First-principles data

According to HSE06, the (10-10) surface of TaAs (tantalum arsenide) [No. 194] (t_film = 14.4 Å) (remark: doubtful: it includes the strain energy of another functional's geometry) has a surface energy of 1.7 J/m2. According to r²SCAN+SOC, the Hf5CN4 (100) surface [No. 12] (t_film = 9.2 Å) (remark: doubtful: it includes the strain energy of another functional's geometry) has a surface energy of 2.6 J/m2. According to r²SCAN+D4, the Bi2BaO6 (11-20) surface [No. 162] (t_film = 5.6 Å) has a surface energy of 1.0 J/m2. At the r2SCAN level, the Sn2Si5C (010) surface [No. 8] (t_film = 3.9 Å) shows a surface energy of 0.9 J/m2.